DFT results

compound, case, theory, remark, most stable defect charge state with the Fermi energy at the amorphous In₂O₃ valence-band edge [e], q at E_F = E_CBM of amorphous In₂O₃ [e]
oxygen vacancy with 2 adjacent Hf replaced by 2 La near the interface between amorphous HfO₂ and amorphous In₂O₃, "a-HfO₂ side of interface 1, d = 1.0 Å", HISS, one site in one model; shallow levels aren't counted, 2, 0.00